Ir7In (Fm-3m), neutral Ir vacancy (next to 2 In and 10 Ir), 32-atom cell by DFT-PBEsol → density of states within about 0.4 eV of the Fermi level 0.826 states/eV per atom
cubic Y6In2C (Fm-3m), silicon substitutional on carbon, sublattice concentration 1/4 by MS1 → density of states within about 0.4 eV of the Fermi level 0.692 states/eV per atom